We ran HSE06-D3(BJ)//r2SCAN+rVV10 with a ωB97M-V cluster correction on the etch step (*O)3Si(NH2) + HF(g) + H2O(g) → (*O)3SiF + H2O(g) + NH3(g) (HF replacing NH2, with H2O as the proton's relay) on NH₂-terminated α-cristobalite SiO₂(101) at 4.9 NH₂ nm⁻² (A_cell = 1.63 nm²) (remark: not checked against measurements; the surface is metastable, as it has a lower form) and found that its total binding energy of the two coadsorbed reactants relative to the free molecules and surface (negative if bound) is -1.21 eV, its energy of the separated products relative to the separated reactants is -0.66 eV, its E(adsorbed products) − E(separated reactants) is -1.48 eV and its energy cost of releasing both volatile products from the surface into the gas phase is 0.82 eV.